## zinc(II) sulfide (ZnS) in P6<sub>3</sub>mc, hexagonal, at 12 GPa, starting from the wurtzite structure
Stillinger-Weber (force field) results
relative enthalpy ΔH vs. the R3m polymorph: 0.00 meV/atom

## zinc silicon nitride (ZnSiN<sub>2</sub>) in P3m1, trigonal, 5 GPa
LAK results
remark: doubtful: it includes the strain energy of another functional's geometry
relative enthalpy ΔH vs. the R3m polymorph: 10.10 meV/atom